First-principles data

rhombohedral MgOsO3 (R-3, no. 148) / DFT (PBEsol) / magnetic moment 0.18 Bohr magnetons per atom
Na6NiO4 (Cmc21) / PBE+U / magnetic moment 0.18 Bohr magnetons per atom
Li2MoF6 (P42/mnm) / DFT (PBE) / magnetic moment 0.22 Bohr magnetons per atom
rock salt nickelous oxide, +1.5% (001) biaxial strain, out-of-plane dimension fixed / TPSS (remark: not the ground state) / magnetic moment 0.99 Bohr magnetons per atom
monoclinic Ba2RuSnO6 (C2/m, no. 12), lattice parameters set to Sr2RuSnO6 values / DFT (PBEsol) / magnetic moment 0.20 Bohr magnetons per atom
orthorhombic TiVP2 (Imm2, no. 44), +0.8% (010) biaxial strain / DFT (LDA) (remark: doubtful: the smearing may have much effect on the result) / magnetic moment 0.00 Bohr magnetons per atom
tetragonal ErNi2Si2 (I4/mmm, no. 139), +3% (100) biaxial strain, out-of-plane dimension fixed / DFT (PBEsol) (remark: doubtful: the run may have ended in a false, metastable or unconverged electronic or spin state) / magnetic moment 0.50 Bohr magnetons per atom
hexagonal MoReTe4 (P-6m2, no. 187) / r2SCAN+rVV10 / magnetic moment 0.17 Bohr magnetons per atom
cubic Ti3Co5 (Im-3m, no. 229) / PW91 / magnetic moment 0.33 Bohr magnetons per atom
hexagonal Mn3Fe3Ge2 (P-6m2, no. 187), uniaxial strain ε = -1.5% along [0001] / DFT (PBEsol) / magnetic moment 1.28 Bohr magnetons per atom
rhombohedral chromium sesquiselenide (R-3, no. 148), lattice parameters set to Cr2S3 values / DFT (r2SCAN) / magnetic moment 0.00 Bohr magnetons per atom
tetragonal ScVZn2 (P4/mmm, no. 123), ferromagnetic (001) sheets with alternating magnetization / DFT (LDA) / magnetic moment 0.00 Bohr magnetons per atom